Calculated properties

[DFT-r2SCAN] Mg2AgIn8 in P4/mmm: single-crystal elastic constant C11 = 61.7 GPa, single-crystal elastic constant C12 = 35.7 GPa, single-crystal elastic constant C13 = 40.9 GPa, single-crystal elastic constant C33 = 58.8 GPa, single-crystal elastic constant C44 = 4.1 GPa, single-crystal elastic constant C66 = 9.5 GPa
[r²SCAN+rVV10] Zn2(O2)F4 in C2/m: single-crystal elastic constant C11 = 106 GPa, single-crystal elastic constant C12 = 42.2 GPa, single-crystal elastic constant C13 = 16.0 GPa, single-crystal elastic constant C22 = 104 GPa, single-crystal elastic constant C23 = 16.4 GPa, single-crystal elastic constant C33 = 26.2 GPa
[r²SCAN+rVV10] La6CuTe5 in C2/m: single-crystal elastic constant C44 = 38.7 GPa, single-crystal elastic constant C55 = 43.4 GPa, single-crystal elastic constant C66 = 28.9 GPa, single-crystal elastic constant C15 = -19.5 GPa, single-crystal elastic constant C25 = 19.0 GPa, single-crystal elastic constant C35 = -0.4 GPa
[r²SCAN+rVV10] AgV2Te4 in I41/amd: single-crystal elastic constant C11 = 68.4 GPa, single-crystal elastic constant C12 = 46.8 GPa, single-crystal elastic constant C13 = 52.5 GPa, single-crystal elastic constant C33 = 89.1 GPa, single-crystal elastic constant C44 = 16.1 GPa, single-crystal elastic constant C66 = 4.0 GPa